DFT-r2SCAN gives RuSn4 (I4/mmm) a volume of 24 Å³ per atom.
r²SCAN+U predicts that MgNiCrO9P2 (Pnma, #62) has a site moments (Ni) of 1.71 μB and a site moments (Cr) of -1.64 μB.